HfTi3O8 [C2/m], +1% biaxial strain in the (100) plane / PBEsol / calculated smallest direct gap: 1.940 eV
Cu2O [Pn-3m], +3% uniaxial strain along [111] / GW (G0W0@PBE) / calculated smallest direct gap: 0.990 eV; vs observed: unstrained Cu2O (Pn-3m): band gap 2.17 eV (300 K, direct)
ordered W0.25Mo0.75S2 [Pmm2, #25] / rev-vdW-DF2 / calculated smallest direct gap: 1.448 eV
t-ZrO2 / GW (G0W0@PBE) / calculated smallest direct gap: 5.634 eV; vs observed: ZrO2 (tetragonal, P42/nmc): smallest direct gap 5.87 eV (film, nanostructure, 5 nm layers in Al2O3 nanolaminate, Al2O3 absorption subtracted, optical transmission and reflection)
Sc2GaN3 [P-3m1, #164], constrained to the Sc2InN3 lattice / HSE06 / calculated smallest direct gap: 3.172 eV
ordered Sc0.25In0.25Al0.25Ga0.25N [Imma, #74] / r2SCAN / calculated smallest direct gap: 2.660 eV
NaLaTi2O6 [P4/mmm, #123] / optB88-vdW / calculated smallest direct gap: 2.217 eV
KNiPS4 [P42/mnm, #136], under biaxial strain of +1% in the (001) plane / PBEsol / calculated smallest direct gap: 0.909 eV